Within HSE06, potassium disulfide (P6̄2m) is found to have a calculated Eg of 2.57 eV.
an orthorhombic copper cadmium germanium sulfide(0 1 0) slab was studied in band alignment (HSE06, as a correction to r2SCAN+rVV10), where its lower of the HSE06 electron and hole injection barriers from InP equals 0.07 eV, its Ev(InP) − Ev (HSE06, lowest-energy facet) equals 0.23 eV and its ΔEc relative to InP (HSE06, most stable surface) equals 0.07 eV.